DFT results

PET-OMat-S (machine-learned potential) gives CrMn2Pt (Fm-3m) an incompressibility of 143 GPa.
PBEsol predicts that Ir2NiGe2 (P4/mbm) (at 5 GPa) has a density of states within about 0.2 eV of the Fermi energy of 0.505 states/eV per atom.
HSE06 gives Ti3Ru (P4/mmm) (remark: doubtful: it includes the strain energy of another functional's geometry) a formation energy of -0.45 eV/atom.
LDA predicts that FeBe5 (F-43m) (under uniaxial strain of +1.5% in the [001] direction) has a total energy per atom referenced to zero strain of 1.346 meV/atom and a σ (uniaxial, tension positive) of 3.911 GPa.